First-principles data

Task: estimate the HSE06 on r2SCAN geometries result for an O atom (bonded to 3 Ga; 3.39 Å from the defect) at an O vacancy (charge +2; the missing O was bonded to 4 Ga; nearest metals Ga at 2.1 Å, Ga at 2.1 Å, Ga at 2.3 Å, Ga at 2.4 Å and Ga at 3.1 Å) in Ga2O3 in the amorphous phase (remark: such values missed their lab check; a learned potential made the glass).
Answer: ¹⁷O QCC (C_Q) 5.01 MHz

Q: What does LAK on r2SCAN geometries give for an O atom (bonded to 1 In and 2 Ga; to 2 In and 2 Ga without the defect; 2.54 Å from the defect) at an O vacancy holding two H (charge 0; as two H on metals; the missing O was bonded to 3 In and 1 Ga; nearest metals In at 1.9 Å, In at 2.1 Å, Ga at 2.4 Å, In at 2.5 Å and In at 3.9 Å) in amorphous indium gallium oxide with an atomic In:Ga ratio of 1:1 (remark: such values missed their lab check; a learned potential made the glass)?
A: The ¹⁷O QCC (C_Q) is -3.90 MHz.

Task: estimate the r2SCAN result for an O atom (bonded to 4 In; 2.89 Å from the defect) at interstitial H (charge -1; as a hydroxyl; nearest metals In at 2.4 Å, Ga at 2.4 Å, In at 2.6 Å, In at 2.6 Å and In at 3.1 Å) in amorphous indium gallium oxide with an atomic In:Ga ratio of 2:1 (remark: such values missed their lab check; a learned potential made the glass; metals trap two of the electrons, and in HSE06 such forms are almost never as stable as charge +1; includes a lasting rearrangement of the glass; the sign means little, as η is near 1).
Answer: ¹⁷O QCC (C_Q) 2.87 MHz and EFG asymmetry parameter η 0.95

Q: What does LAK on r2SCAN geometries give for an O atom (bonded to 1 In, 1 Ga and 2 Zn; 2.77 Å from the defect) at an O vacancy (charge +2; the missing O was bonded to 2 In and 1 Ga; nearest metals Ga at 2.4 Å, In at 2.4 Å, In at 2.4 Å, Zn at 3.0 Å and In at 3.6 Å) in amorphous In-Ga-Zn oxide (In:Ga:Zn = 1:2:1) (remark: such values missed their lab check; a learned potential made the glass)?
A: The ¹⁷O QCC (C_Q) is 4.02 MHz.

Q: What does HSE06 on r2SCAN geometries give for an O atom (bonded to 4 Zn; 2.47 Å from the defect) at an O vacancy holding one H (charge -1; as H on metal; the missing O was bonded to 2 In and 1 Zn; nearest metals Zn at 1.9 Å, In at 2.1 Å, In at 2.2 Å, Zn at 2.6 Å and Zn at 2.9 Å) in amorphous indium zinc oxide with an atomic In:Zn ratio of 1:3 (remark: such values missed their lab check; a learned potential made the glass; it may ionize in a larger cell; metals trap two of the electrons, and in HSE06 such forms are almost never as stable as charge +1; the sign means little, as η is near 1)?
A: The ¹⁷O QCC (C_Q) is 2.57 MHz.

Task: estimate the HSE06 on r2SCAN geometries result for an O atom (bonded to 3 Ga at 1.86 to 2.09 Å) in amorphous phase of In-Ga-Zn-O with 2:3:1 cation stoichiometry (no defects, quench #7) (remark: such values missed their lab check; a learned potential made the glass).
Answer: ¹⁷O QCC (C_Q) 4.37 MHz

Task: estimate the r2SCAN result for an O atom (bonded to 1 Ga and 2 Zn; 3.86 Å from the defect) at an O vacancy with one H 2.0 Å away (charge -1; as H on metal; the missing O was bonded to 2 Ga and 2 Zn; the metals nearest to the vacant site are Ga at 1.5 Å, Zn at 1.6 Å, Ga at 2.0 Å, Zn at 2.7 Å and Zn at 2.8 Å) in amorphous gallium zinc oxide with an atomic Ga:Zn ratio of 2:1 (remark: such values missed their lab check; a learned potential made the glass; metals trap two of the electrons).
Answer: ¹⁷O QCC (C_Q) 5.20 MHz and EFG asymmetry parameter η 0.53

Task: estimate the HSE06 on r2SCAN geometries result for an O atom (bonded to 3 Ga; 2.90 Å from the defect) at interstitial H (charge -1; as a hydroxyl; nearest metals Ga at 2.4 Å, Ga at 2.5 Å, Ga at 2.6 Å, Ga at 3.0 Å and In at 3.1 Å) in amorphous phase of In-Ga-Zn-O with 1:4:1 cation stoichiometry (remark: such values missed their lab check; a learned potential made the glass; metals trap two of the electrons, and in HSE06 such forms are almost never as stable as charge +1).
Answer: ¹⁷O QCC (C_Q) 5.14 MHz

Task: estimate the r2SCAN result for an O atom (bonded to 4 In; 3.18 Å from the defect) at interstitial H (charge -1; as H on metal; nearest metals In at 1.8 Å, In at 2.7 Å, Zn at 2.9 Å, In at 2.9 Å and Zn at 3.5 Å) in amorphous indium zinc oxide with an atomic In:Zn ratio of 1:1 (remark: such values missed their lab check; a learned potential made the glass; the structure isn't a minimum in HSE06; usually not the lowest form at this charge).
Answer: ¹⁷O QCC (C_Q) 2.13 MHz and EFG asymmetry parameter η 0.18

Task: estimate the HSE06 on r2SCAN geometries result for an O atom (bonded to 3 In and 1 Ga; to 2 In and 1 Ga without the defect; 2.80 Å from the defect) at an O vacancy (charge 0; the missing O was bonded to 4 In; nearest metals In at 2.0 Å, In at 2.1 Å, In at 2.2 Å, In at 2.6 Å and Ga at 3.5 Å) in amorphous phase of In-Ga-Zn-O with 3:1:2 cation stoichiometry (remark: such values missed their lab check; a learned potential made the glass; includes a lasting rearrangement of the glass).
Answer: ¹⁷O QCC (C_Q) -3.19 MHz

Task: estimate the LAK on r2SCAN geometries result for an O atom (bonded to 1 In, 1 Ga and 1 Zn; 2.63 Å from the defect) at an O vacancy holding one H (charge -1; as H on metal; the missing O was bonded to 1 Ga and 3 Zn; nearest metals Zn at 1.5 Å, Ga at 1.7 Å, Zn at 2.0 Å, Zn at 2.3 Å and Ga at 3.5 Å) in amorphous phase of In-Ga-Zn-O with 1:3:6 cation stoichiometry (remark: such values missed their lab check; a learned potential made the glass; metals trap two of the electrons, and in HSE06 such forms are almost never as stable as charge +1).
Answer: ¹⁷O QCC (C_Q) 4.68 MHz

Task: estimate the HSE06 on r2SCAN geometries result for an O atom (bonded to 1 In and 3 Zn at 1.94 to 2.12 Å) in amorphous indium zinc oxide with an atomic In:Zn ratio of 1:5 (no defects, quench #6) (remark: such values missed their lab check; a learned potential made the glass).
Answer: ¹⁷O QCC (C_Q) 2.23 MHz

Task: estimate the r2SCAN result for an O atom (bonded to 1 Ga and 3 Zn; 3.64 Å from the defect) at an O vacancy (charge 0; the missing O was bonded to 1 Ga and 3 Zn; nearest metals Zn at 1.4 Å, Zn at 1.8 Å, Zn at 1.8 Å, Ga at 3.2 Å and Zn at 3.2 Å) in amorphous gallium zinc oxide with an atomic Ga:Zn ratio of 1:2 (remark: such values missed their lab check; a learned potential made the glass; includes a lasting rearrangement of the glass; the sign means little, as η is near 1).
Answer: ¹⁷O QCC (C_Q) -2.62 MHz and EFG asymmetry parameter η 0.92

Task: estimate the LAK on r2SCAN geometries result for an O atom (bonded to 1 In and 2 Ga; 3.25 Å from the defect) at an O vacancy with one H 3.9 Å away (charge -1; as H on metal; the missing O was bonded to 2 In and 1 Ga; the metals nearest to the vacant site are In at 1.6 Å, In at 2.0 Å, In at 2.9 Å, In at 3.5 Å and Ga at 3.5 Å) in amorphous InGaZnO4 of low density (5.24 g/cm³) (remark: such values missed their lab check; a learned potential made the glass; metals trap two of the electrons, and in HSE06 such forms are almost never as stable as charge +1).
Answer: ¹⁷O QCC (C_Q) 4.94 MHz

Task: estimate the r2SCAN result for an O atom (bonded to 2 In, 1 Ga and 1 Zn; 3.35 Å from the defect) at an O vacancy with one H 3.5 Å away (charge -1; as H on metal; the missing O was bonded to 2 In and 1 Zn; the metals nearest to the vacant site are In at 1.6 Å, Zn at 1.7 Å, Zn at 1.8 Å, In at 3.6 Å and Zn at 4.0 Å) in amorphous phase of In-Ga-Zn-O with 2:1:2 cation stoichiometry (remark: such values missed their lab check; a learned potential made the glass; metals trap two of the electrons, and in HSE06 such forms are almost never as stable as charge +1).
Answer: ¹⁷O QCC (C_Q) 2.32 MHz and EFG asymmetry parameter η 0.71

Q: What does HSE06 on r2SCAN geometries give for an O atom (bonded to 1 Ga and 3 Zn; 3.75 Å from the defect) at an O vacancy holding two H (charge +2; as one H on metal and a hydroxyl; the missing O was bonded to 2 Ga and 1 Zn; nearest metals Ga at 1.7 Å, Ga at 1.9 Å, Zn at 2.3 Å, Zn at 2.7 Å and Ga at 3.4 Å) in amorphous Ga-Zn oxide (Ga:Zn = 1:1) (remark: such values missed their lab check; a learned potential made the glass)?
A: The ¹⁷O QCC (C_Q) is -3.00 MHz.

Task: estimate the LAK on r2SCAN geometries result for an O atom (bonded to 1 In and 2 Zn; to 2 In and 2 Zn without the defect; 2.80 Å from the defect) at an O vacancy with one H 2.7 Å away (charge -1; as H on metal; the missing O was bonded to 1 In, 1 Ga and 1 Zn; the metals nearest to the vacant site are Zn at 1.8 Å, In at 1.8 Å, In at 2.8 Å, In at 2.9 Å and Ga at 3.1 Å) in amorphous phase of In-Ga-Zn-O with 4:2:3 cation stoichiometry (remark: such values missed their lab check; a learned potential made the glass; metals trap two of the electrons, and in HSE06 such forms are almost never as stable as charge +1).
Answer: ¹⁷O QCC (C_Q) -2.38 MHz

Q: What does LAK on r2SCAN geometries give for an O atom (bonded to 3 In and 1 Zn; 3.02 Å from the defect) at an O vacancy (charge +2; the missing O was bonded to 3 In; nearest metals In at 2.3 Å, In at 2.5 Å, In at 3.2 Å, In at 3.6 Å and In at 3.7 Å) in amorphous In-Zn oxide (In:Zn = 5:1) (remark: such values missed their lab check; a learned potential made the glass; includes a lasting rearrangement of the glass; the sign means little, as η is near 1)?
A: The ¹⁷O QCC (C_Q) is 2.84 MHz.

Q: What does r2SCAN give for an O atom (bonded to 2 Ga and 1 Zn; 2.59 Å from the defect) at interstitial H (charge -1; as H on metal; nearest metals Zn at 1.7 Å, Ga at 1.7 Å, Ga at 2.6 Å, Ga at 2.6 Å and Ga at 3.3 Å) in amorphous Ga-Zn oxide (Ga:Zn = 5:1) (remark: such values missed their lab check; a learned potential made the glass; usually not the lowest form at this charge)?
A: The ¹⁷O QCC (C_Q) is 5.50 MHz and the EFG asymmetry parameter η is 0.62.

Task: estimate the HSE06 on r2SCAN geometries result for an O atom (bonded to 1 Ga and 3 Zn; 3.78 Å from the defect) at interstitial H (charge -1; as a hydroxyl; nearest metals Zn at 2.5 Å, Zn at 2.5 Å, Zn at 2.7 Å, Ga at 2.8 Å and In at 3.1 Å) in amorphous phase of In-Ga-Zn-O with 1:1:2 cation stoichiometry (remark: such values missed their lab check; a learned potential made the glass; it may ionize in a larger cell; metals trap two of the electrons, and in HSE06 such forms are almost never as stable as charge +1; includes a lasting rearrangement of the glass).
Answer: ¹⁷O QCC (C_Q) -3.49 MHz

Task: estimate the HSE06 on r2SCAN geometries result for an O atom (bonded to 4 In; 3.38 Å from the defect) at interstitial H (charge -1; as a hydroxyl; nearest metals In at 2.5 Å, In at 2.6 Å, In at 2.8 Å, In at 2.8 Å and In at 3.0 Å) in In2O3 in the amorphous phase (remark: such values missed their lab check; a learned potential made the glass; it may ionize in a larger cell; metals trap two of the electrons, and in HSE06 such forms are almost never as stable as charge +1; includes a lasting rearrangement of the glass; the sign means little, as η is near 1).
Answer: ¹⁷O QCC (C_Q) 1.68 MHz

Task: estimate the LAK on r2SCAN geometries result for an O atom (bonded to 3 In; 3.05 Å from the defect) at interstitial H (charge +1; as a hydroxyl; nearest metals Ga at 2.4 Å, In at 2.6 Å, In at 2.7 Å, In at 3.4 Å and In at 3.6 Å) in amorphous indium gallium oxide with an atomic In:Ga ratio of 3:1 (remark: such values missed their lab check; a learned potential made the glass).
Answer: ¹⁷O QCC (C_Q) 4.13 MHz

Q: What does LAK on r2SCAN geometries give for an O atom (bonded to 4 Zn; 3.10 Å from the defect) at an O vacancy (charge 0; the missing O was bonded to 4 Zn; nearest metals Zn at 1.4 Å, Zn at 1.6 Å, Zn at 1.7 Å, Zn at 2.3 Å and Zn at 3.1 Å) in amorphous In-Zn oxide (In:Zn = 1:2) (remark: such values missed their lab check; a learned potential made the glass)?
A: The ¹⁷O QCC (C_Q) is -1.46 MHz.

Q: What does HSE06 on r2SCAN geometries give for an O atom (bonded to 3 In and 1 Zn; 3.68 Å from the defect) at an O vacancy holding one H (charge +1; as H on metal; the missing O was bonded to 3 In; nearest metals In at 2.1 Å, In at 2.2 Å, In at 2.5 Å, Zn at 3.1 Å and Zn at 3.1 Å) in amorphous In-Zn oxide (In:Zn = 2:1) (remark: such values missed their lab check; a learned potential made the glass)?
A: The ¹⁷O QCC (C_Q) is 4.08 MHz.